Crystal	Symmetry	Case	Functional	Remark	Result	measured
Sr8VPt3O16	I-4	-	r²SCAN	-	largest spin moment on one atom 0.940 μB	-
orthorhombic ScNb$_{2}$Co$_{5}$B$_{2}$	Cmmm	-	GGA-PBE	-	largest spin moment on one atom 0.000 μB	-
tetragonal CaMnF$_{4}$	I4/mcm	-	r2SCAN+rVV10	-	largest spin moment on one atom 4.215 μB	-
triclinic Ca$_{2}$TiVO$_{6}$	P$\bar{1}$	-	PBE+U	-	largest spin moment on one atom 0.970 μB	-
Gd2HfCu9	R-3m	-	PBE+U	-	largest spin moment on one atom 6.930 μB	-
cubic Ni$_{4}$TiSnO$_{8}$	F$\bar{4}$3m	-	RPBE	not the ground state	largest spin moment on one atom 1.557 μB	-
orthorhombic BaY$_{2}$FeO$_{5}$	Immm	-	LDA+U	-	largest spin moment on one atom 3.656 μB	-
K2NiF4	I4/mmm	+1.12% shear strain between [100] and [001]	LDA+U	-	largest spin moment on one atom 1.714 μB	unstrained K2NiF4 (K2NiF4 type, I4/mmm): ordered moment 2 μB (for Ni)
tetragonal Li$_{2}$MnVO$_{5}$	P4/nmm	-	r²SCAN	-	largest spin moment on one atom 3.730 μB	-
La2Fe3C6	Cmmm	-	GGA-PBE	-	largest spin moment on one atom 1.570 μB	-
ZnMn3O7	R-3	-2% biaxial strain in the (0001) plane	GGA-PBEsol	-	largest spin moment on one atom 2.374 μB; energy relative to the unstrained cell 9.981 meV/atom; mean in-plane stress, positive in tension -7.145 GPa	-
monoclinic ordered Co$_{2}$Si$_{0.75}$Ge$_{0.25}$	Pm	spins alternating (010) planes	GGA-PBEsol	doubtful	largest spin moment on one atom 0.000 μB; spin polarisation near the Fermi level -7.70 %	-
trigonal Ba$_{3}$NiTa$_{2}$O$_{9}$ (barium nickel tantalate)	P$\bar{3}$m1	-	LDA+U	-	largest spin moment on one atom 1.792 μB	-
K2FeSe2O6	R-3m	-	r²SCAN	-	largest spin moment on one atom 3.650 μB	-
AgCrSSe	R3m	-	DFT-LDA	-	largest spin moment on one atom 3.182 μB	-
TiAlI6	R3	-	rVV10	-	largest spin moment on one atom 0.797 μB	-